Computed values

compound, symmetry, system, method, remark, density of states N(E) averaged over approximately EF ± 0.2 eV [states/eV per atom]
AgPdZn₂(110) surface, P4/mmm, 8.0-Å-thick slab, r2SCAN, doubtful, 0.316